Simulation summary

N12 run on C3Hf4 (R-3m, No. 166), (10-11) surface, 8.5 Å thin film finished: work function = 3.96 eV
HSE06 run on AgCu2Mg3 (P4/mmm, No. 123), (1 1 0) surface, 8.8 Å thin film finished: work function = 3.81 eV
PBEsol run on Ag7Al3 (P-1), (001) surface, 14.0 Å film finished: work function = 4.24 eV
r²SCAN run on Ca3Ga3Ni2 (C2/m, No. 12), (0 1 0) surface, 10.2 Å thin film finished: work function = 3.57 eV
vdW-DF3-opt1 run on GaPdRu2Sc4 (R-3m, No. 166), (11-20) surface, 11.4 Å thin film finished: work function = 3.99 eV
vdW-DF3-opt2 run on Mo2NbW (Immm, No. 71), (0 1 0) surface, 9.0 Å thin film finished: work function = 4.79 eV
PBEsol run on CaGa2La2Ni4 (C2/m, No. 12), (0 1 0) surface, 8.3 Å thin film finished: work function = 3.30 eV
r²SCAN+SOC run on CuLa2Si2Zn (P-6m2, No. 187), (11-20) surface, 8.3 Å thin film finished: work function = 3.45 eV
SG4 run on TiSnSSe3 (Cm), sheet, 2 layers (remark: doubtful) finished: work function = 5.66 eV
HSE06 run on Co2Fe2Ni (R3m, No. 160), (11-20) surface, 4.9 Å thin film finished: work function = 4.00 eV
r²SCAN run on Fe2LaSi, thin film exposing the (11-20) face, about 8 Å thick, orientation given in the ordered crystal's axes, with nickel in place of the outermost iron (remark: doubtful) finished: work function = 3.52 eV
r²SCAN run on FeHf4 (I4/m, No. 87), (1 0 0) surface, 3.8 Å thin film finished: work function = 3.82 eV
PBEsol run on AsPd2Te (P-6m2, No. 187), (11-20) surface, 6.0 Å thin film finished: work function = 4.85 eV
r²SCAN run on Mn2RuSn (F-43m, No. 216), (1 1 0) surface, 8.6 Å thin film (remark: doubtful) finished: work function = 4.54 eV
GAM run on NbS2, sheet finished: work function = 5.36 eV
PBEsol run on SnTe3 (P4/nmm, No. 129), (1 0 1) surface, 8.3 Å thin film finished: work function = 4.58 eV
PBEsol run on AsRh, thin film exposing the (100) face, ~11 Å thick, outermost As replaced by Zr finished: work function = 2.99 eV
PBEsol run on Al2B2CoMn2 (Cmmm, No. 65), (1 0 0) surface, 7.1 Å thin film finished: work function = 4.39 eV
r²SCAN run on eta-Ni3Ti (P63/mmc, No. 194), (0001) surface, 6.2 Å thin film finished: work function = 5.01 eV
HSE06 run on Ag5AlLa6, thin film exposing the (010) face, t_film ≈ 8 Å, surface ∥ parent {110}_cubic, outermost Ag → Au finished: work function = 2.94 eV
HISS run on CaPt4Sn2Y (P-6m2, No. 187), (11-20) surface, 6.8 Å thin film finished: work function = 4.04 eV
LDA run on Cu4HfZn4 (I4/mmm, No. 139), (1 1 0) surface, 11.9 Å thin film finished: work function = 4.73 eV
HSE12+SOC run on Mo2Si6W (Fmmm, No. 69), (0 0 1) surface, 13.6 Å thin film finished: work function = 4.04 eV
r²SCAN run on Fe3Ni4 (Immm, No. 71), (1 1 0) surface, 10.1 Å thin film finished: work function = 4.90 eV